Task: estimate the PBE+D3(BJ) result for a Cd₄ZnS₂Se₃(100) slab (space group Imm2, no. 44) (film thickness 8.3 Å) (remark: doubtful: it includes the strain energy of another functional's geometry).
Answer: surface energy 0.5 J/m2